Calculations on orthorhombic InSc2N3 [#71] (-1% uniaxial strain along [010]) with LDA (remark: doubtful: it includes the strain energy of another functional's geometry) yield an energy relative to the unstrained cell of -2.366 meV/atom.